Simulation summary

Zr2MnIr2CuAl2 [Fmm2] by DFT-r2SCAN -> first-shell Ir bond distance (max.) 3.174 Å
IrGa2O6 [Pnnm], +2% uniaxial strain along [100] by DFT-r2SCAN -> first-shell Ir bond distance (max.) 1.953 Å, average transverse strain -0.417 %
IrPtCo6Si4 [Pm], under biaxial strain of -0.5% in the (001) plane by DFT-PBEsol -> first-shell Ir bond distance (max.) 2.713 Å, strain component in the direction normal to (001) 0.549 %
Ba3NiRu2Ir3As6 [F222] by DFT-r2SCAN -> first-shell Ir bond distance (max.) 2.443 Å
Nb5Ir7 [Pmm2], -2.4% uniaxial strain along [010] by DFT-r2SCAN -> first-shell Ir bond distance (max.) 2.887 Å, average transverse strain 0.755 %
Ca2Ir2Al [Immm], -1.5% uniaxial strain along [001] by DFT-r2SCAN -> first-shell Ir bond distance (max.) 2.611 Å, average transverse strain 0.295 %
Fe3Ir3Co8 [Cmmm], -1.5% [010] uniaxial strain by DFT-PBEsol -> first-shell Ir bond distance (max.) 2.612 Å, average transverse strain 0.476 %